crystal  case  theory  remark  removal energy at the easiest site found, with any ligands taken from the surface [eV]
Ge(111), H-capped at every top Ge atom, with F in place of 4.8 H per nm²  removal of one surface atom as GeF4(g), cell area 1.25 nm²  r2SCAN+rVV10  not checked against measurements; an upper bound  4.58
initially bare monoclinic WO3(001), after adsorbing 2.8 HCl per nm²  removal of one surface atom as WO2Cl2(g), 1.08 nm² cell  rev-vdW-DF2//r2SCAN+rVV10  not checked against measurements; an upper bound  3.53
clean Ag(111) surface after uptake of 13.9 Br atoms/nm²  removal of one surface atom as Ag(g), cell area 0.86 nm²  RPBE//r2SCAN+rVV10  not checked against measurements; a rebuilt layer, which a real surface needn't reach; an upper bound  2.26
previously adsorbate-free (110) face of rutile-structure GeO2 in which 2 chlorine atoms take the place of each of 1.9 oxygen atoms per nm²  removal of one surface atom as GeCl4(g), cell area 1.07 nm²  HSE06//r2SCAN+rVV10  not checked against measurements; an upper bound; sensitive to the slab's thickness  1.92
(11-20) face of 4H-SiC, initially bare, after adsorbing 11.2 HCl per square nanometre  removal of one surface atom as SiCl4(g), cell area 1.07 nm²  RPBE//r2SCAN+rVV10  not checked against measurements; a rebuilt layer, which a real surface needn't reach; an upper bound  1.08
NbN(100) from a bare start, with 2.6 N per nm² substituted, each by 3 Cl  removal of one surface atom as NbCl5(g), cell area 0.78 nm²  r2SCAN+rVV10  not checked against measurements; an upper bound  6.04